Calculated properties

r2SCAN+rVV10 gives the reaction [C5H9O2]* + MoCl5 → Cl* + [C5H9O2]MoCl4 at a full inhibitor layer of pivalic acid (bound by tBuCOOH + NH2* → C5H9O2* + NH3; 3.4 per nm²), less one molecule per cell, on NH₂/NH-terminated amorphous Si₃N₄ (4.3 NH₂/nm², 4.3 NH/nm²) (lateral cell area: 1.16 nm²) (remark: not checked against measurements; its edge-sharing tetrahedra may be unusually reactive; one patch of a glass that a learned potential made; the slab has a lower form) a transition-state energy referenced to the reactants at infinite separation of 1.77 eV, an activation energy from the adsorbed state of 2.91 eV, an energy of the adsorbed products relative to the separated reactants of -0.53 eV and an E(separated products) − E(separated reactants) of -0.08 eV.
HSE06//r2SCAN+rVV10 gives Si₀.₅Ge₀.₅(100)-(2×1), one H on each dimer atom, with 4.9 H nm⁻² subsequently substituted by F (lateral cell area of 1.23 nm²) (remark: a rebuilt layer, which a real surface needn't reach; one random arrangement of the alloy; r2SCAN+rVV10 missed its lab check on level shifts) a vacuum level shift relative to the unmodified surface, referenced to the electrostatic potential deep in the slab of 0.89 eV.
RPBE//rev-vdW-DF2 gives the reaction CHCCCHCHC* → CHCHCCCH* + C* on Ni/Si-terminated NiSi(111) an E_a from the adsorbed reactant of 1.26 eV.
r2SCAN on r2SCAN+rVV10 geometries predicts that a C atom (in C2H6Al; bonded to 3 H and Al) of reacted AlMe3 (split into C2H6Al (on Al and O) and CH3 (on Al)) on pristine am-Al₂O₃ surface (surface concentration Γ = 0.90 nm⁻²) (remark: one small patch, and a learned potential made the glass; other products may be lower) has a ground-state Bader charge of C of -0.72 e, a Bader charge on C in the core-hole state, including the charge of the hole of -1.39 e and a Bader electrons gained by the adsorbate upon core-hole creation (overestimates the charge transfer) of 0.12.
r²SCAN predicts that a Zn atom (bonded to 4 O; 3.87 Å from the defect) at an O vacancy (charge +2; the missing O was bonded to 1 In, 1 Ga and 2 Zn; nearest metals Zn at 2.1 Å, In at 2.2 Å, Zn at 2.3 Å, Ga at 2.6 Å and Ga at 3.6 Å) in amorphous InGaZnO4 (cooled at 3 K/ps) (remark: such values missed their lab check; a learned potential made the glass; includes a lasting rearrangement of the glass) has a nuclear quadrupole coupling constant C_Q of ⁶⁷Zn of -20.1 MHz and an electric-field-gradient (EFG) asymmetry η of 0.68.
PBEsol + Landauer transport predicts that the Σ3 (110)/(114)[11̄0] ATGB in CsCl-type RuAl (remark: the same calculation in r2SCAN missed its lab check on pure metals' clean boundaries) has a specific resistance of 1.29 fΩ m², a mean reflection coefficient for electrons arriving from the (110) grain of 64.0 %, a mean reflection coefficient for electrons arriving from the (114) grain of 62.8 % and an area-normalized Landauer conductance of 0.4908 ×10¹⁵ S/m².
LAK gives YNiAl (space group P-62m) (r2SCAN structure) a v_F (Fermi-surface average) of 4.13 ×10⁵ m/s.
PBEsol ΔSCF on r2SCAN+rVV10 geometries predicts that a C atom (bonded to O and Ru, and to 3 Mo of the surface) of intact adsorbed tricarbonyl(2,3-dimethylbutadiene)ruthenium on Mo(110)-(2×1) with 0.5 ML of O in threefold hollow sites (surface concentration Γ = 0.89 nm⁻²) (remark: its lab check passed, but had no case like this; at best metastable, as a reacted form is lower) has a C 1s binding energy (referenced to the Fermi level, calibrated to one measured line) of 284.87 eV.
ωB97M-V/SMD//B3LYP-D4 gives the fourth transition state in the aqueous cleavage of the Si-N bond of Si(NHSiH3)F2-NHSiH3 (a cluster model of silicon nitride) by HF with H3O⁺ (3 further explicit waters, etchant at 1 mol/L, its parts already together, associative path; at this point: Si-O forms) a Wiberg bond order between the central Si and the leaving N of 0.54, an IAO net charge q(Si) of the central atom of 1.98 e, a partial charge on the leaving nitrogen from intrinsic atomic orbital analysis of -0.95 e and a Wiberg bond index of the forming Si–O bond of 0.05.
scalar-relativistic Hartree-Fock gives an isolated neutral Co–Pb atom pair (lowest-energy electronic solution found, vs. two non-interacting atoms) (remark: not checked against measurements) a pair potential V(r) at r = 0.8 Å of 487.5 eV and a pair potential V(r) at r = 0.9 Å of 304.7 eV.
ωB97M-V//ωB97X-D3(BJ) gives the gas-phase ion-pair formation e⁻ + BiMe → Bi⁺ + CH3⁻ + e⁻ (remark: not checked against measurements; an atom's spin-orbit lowering may be too small) a thermochemical reaction threshold ΔE(0 K) of 8.99 eV.
r2SCAN on HSE06 geometries predicts that the H-As pair (Hᵢ–As_Si) in α-quartz silicon(IV) oxide (space group P3₂21) (charge +1, spin 1/2, about C1 symmetry, nucleus: Si with 4 O at 1.60 to 1.65 Å, 3.19 Å from the atom with the most spin) (remark: this charge is never the stable one; the isotropic part lacks core polarization) has an A_iso(²⁹Si) of -15.8 MHz and a ²⁹Si anisotropic hyperfine parameter b (with A∥ = a + 2b) of -1.46 MHz.